Simulation summary

W<sub>2</sub>Mo<sub>2</sub>S<sub>5</sub>Se<sub>3</sub>, two-dimensional structure | DFT-LDA | theoretical E<sub>gap</sub> 1.59 eV
double perovskite LiSr<sub>2</sub>ReO<sub>6</sub> [Fm-3m], +2% strain applied along the [111] axis | PBE0 | theoretical minimum direct energy gap 3.904 eV
niobium titanium oxide (NbTi<sub>3</sub>O<sub>8</sub>) [R-3m], at a pressure of 2.5 GPa | DFT (PBEsol) | atomic volume 9.3 A^3/atom
zirconium tin selenide (ZrSnSe<sub>4</sub>), two-dimensional structure | DFT (PBEsol) | electronic DOS in a window of about ±0.2 eV centered on the Fermi energy 0.197 states/eV per atom